Q: What does PBE+D3(BJ) give for the Ge3C(11-20) surface (P-6m2) (9.1 Å film) (remark: doubtful: it includes the strain energy of another functional's geometry)?
A: The γ_surf is 0.1 J/m^2.

Task: estimate the Stillinger-Weber (force field) result for Cd3HgSe2S2 (Pm).
Answer: V/N 26 Å³ per atom

Q: What does MS2 give for Bi substituting for W in a sheet of WTe2 (under -0.75% of biaxial strain in its plane, 25% Bi)?
A: The E_vac − EF is 4.5 eV.

Task: estimate the PBEsol result for Ag substituting for Mg in hcp Mg (P63/mmc) (6.25% Ag).
Answer: unit-cell edge length a 3.141 Å, lattice constant c 5.076 Å, average distance from the dopant site to its 12 nearest neighbors 3.078 Å and relative change in mean atomic volume -3.617 %

Q: What does r²SCAN give for the Mg2Sn2As3(11-20) surface (R3m) (4.1 Å film) (remark: doubtful)?
A: The density of states within about 0.2 eV of the Fermi energy is 0.166 states/eV per atom.

Q: What does r²SCAN give for the PtPdSi2(010) surface (P21/m) (3.6 Å film)?
A: The density of states within about 0.2 eV of the Fermi energy is 0.584 states/eV per atom.

Task: estimate the MACE-MPA-0 (machine-learned potential) result for the VPtNi(110) surface (Pmmm) (4.3 Å film).
Answer: γ_surf 1.7 J/m^2

Q: What does r²SCAN give for the BaBiO2Cl(100) surface (Cmcm) (8.7 Å film)?
A: The γ_surf is 1.0 J/m^2.